Computed values

double perovskite Ba₂YbNbO₆
functional: DFT-HSE06
calculated E_gap: 4.5 eV

RhSbS (space group P2₁3, No. 198)
functional: DFT-HSE06
calculated E_gap: 1.5 eV

C₄H₄ON₂S (space group P-1, No. 2)
functional: DFT-HSE06
calculated E_gap: 4.0 eV

LiB₂AsO₆ (space group R-3, No. 148)
functional: DFT-HSE06
calculated E_gap: 5.7 eV

WO₂(TeO₃) (space group Cc, No. 9)
functional: DFT-HSE06
calculated E_gap: 3.6 eV

Ba₃Ga₂NbO₉ (space group P-3m1, No. 164)
functional: DFT-r2SCAN
calculated E_gap: 0.0 eV

RbInOSe (space group Pmc2₁, No. 26)
functional: DFT-HSE06
calculated E_gap: 2.6 eV

NiAgIn (space group Cmcm, No. 63)
functional: DFT-r2SCAN
calculated E_gap: 0.0 eV

K₂UPuTe₄ (space group P2/m, No. 10)
functional: DFT-HSE06
calculated E_gap: 0.8 eV

ZnCoF₆ (space group R-3, No. 148)
functional: GW (G0W0 from r²SCAN)
calculated E_gap: 2.7 eV

C₆H₆BiCl₄N₃ (space group P-1, No. 2)
functional: DFT-HSE06
calculated E_gap: 3.9 eV

RhPtP (space group Pcca)
functional: DFT-r2SCAN
calculated E_gap: 0.0 eV

RbMnH₄ (space group C2/m, No. 12)
functional: DFT-HSE06
calculated E_gap: 0.8 eV

RbCuMoBr₆ (space group C2, No. 5)
functional: DFT-HSE06
calculated E_gap: 1.5 eV

KAgFe₂Cl₈ (space group P-3m1, No. 164)
functional: DFT-HSE06
calculated E_gap: 3.1 eV

rock salt NpTe
functional: DFT-HSE06
calculated E_gap: 0.0 eV